Simulation summary

We ran AM05 on Ga4Al2P3Sb2As [R3] and found that its computed band gap is 0.52 eV.
We ran PBEsol on the (110) surface plane of GaRhFeZr [F-43m] (6.5 Å film) (remark: doubtful) and found that its computed band gap is 0.00 eV.
When Au4Nb [I4/mmm] is calculated with HSE06, the computed band gap is 0.00 eV.
When the (110) surface of MgHfZrPd [P4mm] (6.9 Å film) is calculated with rev-vdW-DF2, the computed band gap is 0.00 eV.
We ran HSE06 on the (010) surface plane of Bi2GaIn8 [Immm] (8.0 Å film) and found that its computed band gap is 0.00 eV.
When CuAg3Bi2O6 [Pc] is calculated with r²SCAN, the computed band gap is 0.98 eV.
When Sc2Te3 [P21/m] is calculated with MS1, the computed band gap is 0.60 eV.
When Pb3Cd5S2Se2Te4 [Fmmm] is calculated with LDA, the computed band gap is 0.00 eV.
We ran LDA on La4Zn4SiGe3 [Imm2] and found that its computed band gap is 0.00 eV.
When the (100) surface plane of Zn5Pd6Fe [C2/m] (13.0 Å film) is calculated with r2SCAN+rVV10, the computed band gap is 0.00 eV.
We ran r2SCAN+D3(BJ)-ATM on the (11-20) surface plane of SnZrScC [P-6m2] (8.3 Å film) and found that its computed band gap is 0.00 eV.
We ran HSE03 on the (100) surface plane of Zn2AgBO4 [I-42m] (4.7 Å film) and found that its computed band gap is 2.28 eV.
When MgNi2Cu3 [R-3m] is calculated with PBEsol, the computed band gap is 0.00 eV.
We ran HSE06 on the (110) surface plane of Heusler InCu2Zr (4.5 Å film) and found that its computed band gap is 0.00 eV.
We ran r2SCAN+SOC on the (010) surface plane of ordered LaGa0.5Al2.5 [Amm2] (9.9 Å film) and found that its computed band gap is 0.00 eV.
We ran SCAN on 2H-WS2 [P63/mmc] and found that its computed band gap is 1.15 eV. In the lab, it shows a band gap of 1.35 eV (2H, bulk).